Simulation summary

When ruthenium nickel silicide (RuNiSi$_{2}$) (P2$_{1}$) is calculated with DFT (PBEsol), the shortest center-to-vertex distance in the Ru coordination polyhedron is 2.365 Å and the distance from ruthenium to the furthest atom in its first coordination sphere is 2.904 Å.
We ran DFT (r2SCAN) on TiRuNi2Si8 (P2/m) and found that its shortest center-to-vertex distance in the Ru coordination polyhedron is 2.481 Å and its distance from ruthenium to the furthest atom in its first coordination sphere is 2.670 Å.
We ran DFT (PBE) on the Ru-Al compound Ru$_{2}$Al$_{9}$ (P2$_{1}$/c) and found that its shortest center-to-vertex distance in the Ru coordination polyhedron is 2.473 Å and its distance from ruthenium to the furthest atom in its first coordination sphere is 2.593 Å.
We ran DFT (PBEsol) on Ru$_{2}$GeSi (P2$_{1}$) and found that its shortest center-to-vertex distance in the Ru coordination polyhedron is 2.395 Å and its distance from ruthenium to the furthest atom in its first coordination sphere is 2.952 Å.